formula & space group & theory & density of states within about 0.2 eV of the Fermi level [states/eV per atom] & spin polarisation near the Fermi level [%] & largest spin moment on one atom [μB] \\
\hline
ZrCo5 & Cmmm & WC & 0.901 & -45.19 & 1.320 \\